Calculations on Znᵢ in zinc blende AlP (in the q = +2 charge state) with DFT (r2SCAN) yield a diagonal element of the isotropic on-site force-constant matrix of Zn of 6.3 eV/Å².